formula; case; method; remark; result
aqueous equilibrium [Ni(SO4)(H2O)5] + SO4²⁻ ⇌ [Ni(SO4)2(H2O)4]²⁻ + H2O; ligand, in any protonation state: sulfate; PBE0-D3(BJ)/SMD//B3LYP-D4 with no outer waters; "the same calculation in ωB97M-V/SMD missed its lab check; the method's mean absolute error on like measurements is 8.8 log units"; log₁₀ K_bind (25 °C) 7.9
the gas-phase reaction VCl3(NiPr2) → VCl3 + NiPr2; -; a collision-limit estimate on CCSD(T)//PBE0-D3(BJ); "not checked against measurements; the program warned about an electronic state"; "maximum possible log10 k∞ at 200 °C, k∞ in s⁻¹ -14.8; maximum possible log10 k∞ at 300 °C, k∞ in s⁻¹ -8.7; maximum possible log10 k∞ at 400 °C, k∞ in s⁻¹ -4.4"
La-doped, O-deficient tetragonal Hf0.5Zr0.5O2 (P42/nmc) with La on 12.5% of cation sites and compensating vacancies on 3.12% of O sites; epitaxial constraint: polar phase (111), biaxial strain -2%, orientation of lowest energy for this phase, 1 SQS, Hf14Zr14La4O62; r2SCAN+rVV10; "this method missed its lab check; the tetragonal cell is distorted, and is tetragonal only on average"; "mean strain-clamped static permittivity, electronic plus ionic 30.5; out-of-plane static permittivity at fixed strain, fourfold axis about 55° from the film normal 38.0; smallest eigenvalue of the static εr tensor at zero strain change 24.1; ε2^S (static, ε1^S ≤ ε2^S ≤ ε3^S, principal values) 27.5; largest principal low-frequency dielectric constant, clamped (fixed strain) 39.9"
O vacancy near the HfO2/SiO2/Si0.5Ge0.5(001) interface (Si0.5Ge0.5 strained to Si); 0.3 Å into the Si0.5Ge0.5 from interface 1, the upper (001) face of Si0.5Ge0.5 against SiO2, total charge 0, reaction: Si-Si + H2 → Si-H + H-Si; r2SCAN + harmonic transition-state theory; "one path at one site in one model; only H's modes are counted; no tunnelling; not checked against measurements"; "forward H/D kinetic isotope effect at 125 °C 2.7; forward H/D kinetic isotope effect at 400 °C 2.2; KIE (kH/kD) of the reverse reaction at 125 °C 2.6; KIE (kH/kD) of the reverse reaction at 400 °C 1.9"
wurtzite AlN with Zn on 2.08% of the cation sites and O on 2.08% of the anion sites; stress-free, one quasi-random Al47ZnN47O cell, uniform polarization reversal through the layered hexagonal structure; r2SCAN+rVV10; -; "cell volume per cation at the saddle point 19.64 Å³; (c/a)_TS 1.302; calculated band gap Eg (at the transition state) 3.8 eV"
atomic H adsorbed on Si-terminated tetragonal MoSi2(112) precovered with 9.7 F per nm²; 1.24 nm² cell; rev-vdW-DF2; "this method missed its lab check on clean surfaces; the surface itself rearranges; may include a further rebuilding of the surface"; "formation energy relative to H2(g) -0.21 eV; shift in adsorption energy vs. the clean surface (positive if weaker) 0.31 eV"
dissociation of adsorbed CH2CCH2 into adsorbed CH2CCH and H on Ru(10-11); -; harmonic transition-state theory on RPBE//rev-vdW-DF2; -; "base-10 logarithm of the forward reaction rate constant in s⁻¹ at 200 °C 11.9; base-10 logarithm of the forward reaction rate constant in s⁻¹ at 300 °C 12.2; base-10 logarithm of the forward reaction rate constant in s⁻¹ at 400 °C 12.3; lg(k_rev/s⁻¹) at 300 °C, site-normalised, unit coverages 7.2; base-10 logarithm of the reactive sticking coefficient at 300 °C 0.0"
Mo(110) (clean surface); C atom (bonded to 3 C, and to Mo of the surface) of intact adsorbed benzaldehyde, adsorption density 0.89 nm⁻²; PBEsol ΔSCF on r2SCAN+rVV10 geometries; its lab check passed, but had no case like this; C 1s BE (vs. EF, one-point calibration to experiment) 284.68 eV
Ga-Zn-O in the amorphous phase (Ga:Zn at. ratio 1:5); "Zn atom (bonded to 4 O; 3.24 Å from the defect) at interstitial H (charge -1; as H on metal; nearest metals Zn at 1.6 Å, Zn at 1.7 Å, Zn at 3.2 Å, Zn at 3.2 Å and Zn at 3.2 Å)"; DFT-r2SCAN; "such values missed their lab check; a learned potential made the glass; usually not the lowest form at this charge"; "QCC C_Q for Zn-67 -24.5 MHz; asymmetry parameter of the nuclear quadrupole interaction 0.56"
the reaction CH3CCH* → CH3CC* + H* on Al/Sc-terminated Al3Sc(111); -; optB88-vdW//rev-vdW-DF2; not checked against measurements; reaction energy with each species adsorbed separately 0.31 eV
reaction of adsorbed TaI5 with adsorbed Al to form adsorbed TaI4 and adsorbed AlI on the Al-terminated (110) facet of Al3Ta; -; rev-vdW-DF2; close to its periodic image, so may depend on the cell's size; "Ta-I separation at the saddle point for the dissociating bond 3.48 angstrom; iodine-aluminum distance in the activated complex (bond being formed) 3.86 angstrom; imaginary frequency of the transition state (magnitude, rigid slab) 33 1/cm; net Bader charge of the adsorbate at the transition state -1.96 e; zero-point energy correction to the forward activation energy -0.01 eV"
initially bare AlN(10-10), after adsorbing 1.1 HBr per nm²; 0.93 nm² cell; r2SCAN+rVV10; from a provisional projection; "Br-Al ICOHP (avg.), added Br attached to 1 Al -6.61 eV; ICOBI_avg (Br–Al) for added Br with 1 Br–Al bonds 0.85"